{"compound": "AuAg3", "space_group": "P63/mmc", "method": "DFT-PBEsol", "D(E) averaged from about 0.2 eV below to about 0.2 eV above EF [states/eV per atom]": 0.299}
{"compound": "MnAs", "space_group": "Pnma", "system": "(001) slab, 11.9 Å film", "method": "DFT-PBEsol", "D(E) averaged from about 0.2 eV below to about 0.2 eV above EF [states/eV per atom]": 0.664, "spin polarisation in the vicinity of the Fermi level [%]": -29.38, "largest on-site spin moment [Bohr magnetons]": 2.689}
{"compound": "TiNbCu2", "space_group": "P4mm", "system": "(110) slab, 4.4 Å film", "method": "DFT-r2SCAN", "D(E) averaged from about 0.2 eV below to about 0.2 eV above EF [states/eV per atom]": 1.024}
{"compound": "Ni2Si", "space_group": "Pnma", "system": "(100) slab, 4.9 Å film", "method": "DFT-PBEsol", "D(E) averaged from about 0.2 eV below to about 0.2 eV above EF [states/eV per atom]": 0.735}
{"compound": "PbSnSe3", "space_group": "R3m", "system": "nanosheet, 2 layers", "method": "rev-vdW-DF2", "D(E) averaged from about 0.2 eV below to about 0.2 eV above EF [states/eV per atom]": 0.324}
{"compound": "LaI2", "space_group": "I4/mmm", "system": "nanosheet, 3 layers", "method": "LDA (VWN)", "D(E) averaged from about 0.2 eV below to about 0.2 eV above EF [states/eV per atom]": 0.413}
{"compound": "CoCuSn2", "space_group": "P-3m1", "system": "(11-20) slab, 6.0 Å film", "method": "DFT (LDA)", "D(E) averaged from about 0.2 eV below to about 0.2 eV above EF [states/eV per atom]": 0.769}
{"compound": "TaN", "space_group": "P-6m2", "method": "DFT-PBE", "D(E) averaged from about 0.2 eV below to about 0.2 eV above EF [states/eV per atom]": 0.035}
{"compound": "In", "system": "(001) thin film, about 13 Å thick", "method": "DFT-PBE", "remark": "doubtful", "D(E) averaged from about 0.2 eV below to about 0.2 eV above EF [states/eV per atom]": 0.642}
{"compound": "TiTa", "space_group": "Cmmm", "system": "(010) slab, 6.9 Å film", "method": "DFT-PBEsol", "D(E) averaged from about 0.2 eV below to about 0.2 eV above EF [states/eV per atom]": 1.691}
{"compound": "IrPtGe2", "space_group": "Pmn21", "method": "DFT (LDA)", "D(E) averaged from about 0.2 eV below to about 0.2 eV above EF [states/eV per atom]": 0.146}
{"compound": "HfZr2CN2", "space_group": "Immm", "method": "WC", "D(E) averaged from about 0.2 eV below to about 0.2 eV above EF [states/eV per atom]": 0.271}
{"compound": "CaMnFeP2", "space_group": "I-4m2", "method": "AM05", "D(E) averaged from about 0.2 eV below to about 0.2 eV above EF [states/eV per atom]": 0.873}
{"compound": "α-Sr2CrO4", "system": "(001) slab, 6.4 Å film", "method": "DFT-PBEsol", "D(E) averaged from about 0.2 eV below to about 0.2 eV above EF [states/eV per atom]": 0.450, "spin polarisation in the vicinity of the Fermi level [%]": 96.85, "largest on-site spin moment [Bohr magnetons]": 1.759}
{"compound": "RuO2", "space_group": "P42/mnm", "method": "DFT-PBEsol", "D(E) averaged from about 0.2 eV below to about 0.2 eV above EF [states/eV per atom]": 0.584}
{"compound": "FeCoAs2", "space_group": "Pmn21", "system": "(100) surface, 5.1 Å film", "method": "DFT-PBEsol", "remark": "doubtful", "D(E) averaged from about 0.2 eV below to about 0.2 eV above EF [states/eV per atom]": 1.300}
{"compound": "TiVO4", "space_group": "I-4m2", "system": "(100) slab, 3.8 Å film", "method": "DFT-PBE", "D(E) averaged from about 0.2 eV below to about 0.2 eV above EF [states/eV per atom]": 0.539, "spin polarisation in the vicinity of the Fermi level [%]": 84.29, "largest on-site spin moment [Bohr magnetons]": 0.585}
{"compound": "Sc", "space_group": "Fm-3m", "system": "(111) slab, 5.4 Å film", "method": "DFT-PBE", "D(E) averaged from about 0.2 eV below to about 0.2 eV above EF [states/eV per atom]": 2.816}
{"compound": "Ag", "system": "(11-20) thin film, about 7 Å thick, with Au for the outermost Ag", "method": "DFT-PBEsol", "remark": "doubtful: the k-mesh, or the interpolation on it, may be too coarse", "D(E) averaged from about 0.2 eV below to about 0.2 eV above EF [states/eV per atom]": 0.259}
{"compound": "MoTi", "space_group": "Pm-3m", "system": "(110) surface, 6.6 Å film", "method": "WC", "D(E) averaged from about 0.2 eV below to about 0.2 eV above EF [states/eV per atom]": 1.313}
{"compound": "fcc Pd", "system": "(001) slab, 9.9 Å film", "method": "DFT-PBE", "D(E) averaged from about 0.2 eV below to about 0.2 eV above EF [states/eV per atom]": 2.182}
{"compound": "L11 CoPt", "system": "(11-20) slab, 6.7 Å film", "method": "DFT-PBEsol", "D(E) averaged from about 0.2 eV below to about 0.2 eV above EF [states/eV per atom]": 1.277, "spin polarisation in the vicinity of the Fermi level [%]": -60.66, "largest on-site spin moment [Bohr magnetons]": 1.976}
{"compound": "Zr2NiZnAl2", "space_group": "C2/m", "method": "DFT-PBEsol", "D(E) averaged from about 0.2 eV below to about 0.2 eV above EF [states/eV per atom]": 0.737}
{"compound": "WPt3", "space_group": "I4/mmm", "system": "(100) slab, 7.8 Å film", "method": "DFT-PBEsol", "D(E) averaged from about 0.2 eV below to about 0.2 eV above EF [states/eV per atom]": 0.634}